DFT results

We ran LDA on HfTi2GeO8 (Pm) and found that its theoretical largest gap near EF is 2.845 eV and its theoretical E_gap (HOMO-LUMO) is 2.845 eV.
When a neutral Y monovacancy in yttrium germanide (Y2Ge3) (Immm, No. 71) (in the yttrium-rich limit, using a cell of 25 atoms) is calculated with r2SCAN (remark: doubtful: it includes the strain energy of another functional's geometry), the formation energy is 3.98 eV.